Simulation summary

According to r2SCAN, the rutile molybdenum(IV) oxide(1 0 1) surface [P4₂/mnm] (10.4 Å thick film) has a magnetic moment per atom of 0.67 Bohr magnetons per atom.
At the HSE03 level, orthorhombic AgCuNi₂Co₂Al₂ [Cmmm] shows a magnetic moment per atom of 0.44 Bohr magnetons per atom.
At the HSE06 level, the triclinic MnTlLi₂Br₆(1 0 0) surface [P1̄] (15.6 Å thick film) shows a magnetic moment per atom of 0.40 Bohr magnetons per atom.
At the PBEsol+SOC level, orthorhombic Co₄RbKSe₄ [Cmmm] shows a magnetic moment per atom of 0.34 Bohr magnetons per atom.